Simulation summary

Li2Hg (P6222), (10-12) surface by r2SCAN meta-GGA → surface energy 0.61 J/m²
Lu4Zr3O12 (P-1), (01-2) surface by r2SCAN+rVV10 → surface energy 1.26 J/m²
Hf₂Os₂PdPtSb₄Zr₂(001) (#25) by r2SCAN meta-GGA (remark: may be polar) → surface energy 1.56 J/m²
Au₉Na₇S₈(001) (#5) by DFT (PBEsol) (remark: may be polar) → surface energy 0.46 J/m²
CuGe₆Ni₃(111) (#139), spin-unpolarized by r2SCAN meta-GGA → surface energy 0.69 J/m²
AsCs₃Te₄(100) (#62) by r2SCAN+rVV10 (remark: perhaps lowered by a distortion) → surface energy 0.30 J/m²
Co₃Ge₃RhSn₃Te₆(0001) (#148), spin-unpolarized by r2SCAN meta-GGA → surface energy 0.79 J/m²
Ir₅Li₃NiZn(401̄) (#8), spin-unpolarized by DFT (PBEsol) → surface energy 1.80 J/m²